Simulation summary

With WC, we obtain for a Fe-on-vanadium substitution in VRh₃ in #221 (12.5% Fe) a density of states within about 0.4 eV of the Fermi level of 0.799 states/eV per atom, a spin polarisation near the Fermi level of 4.78 %, a net spin moment of the cell of 4.072 μB and a largest spin moment on one atom of 3.122 μB. With GGA-PBEsol, we obtain for neutral antisite Ag on the Co sublattice (site 1 of 3) in Nb₂Co₃Ag in #40 (36-atom cell) a density of states within about 0.4 eV of the Fermi level of 1.196 states/eV per atom. With HSE12s, we obtain for Sr₃Pd₆Bi₂Sb in #164 a density of states within about 0.4 eV of the Fermi level of 0.268 states/eV per atom. Calculations on Rh3Sn in Fmmm with HSE12 yield a density of states within about 0.4 eV of the Fermi level of 0.633 states/eV per atom, a shear modulus (Hill average) of 83.77 GPa, a Young's modulus (Hill average) of 224.8 GPa, a Poisson's ratio (Hill average) of 0.342, a longitudinal speed of sound in a polycrystal of 5.399 km/s and a transverse speed of sound in a polycrystal of 2.647 km/s.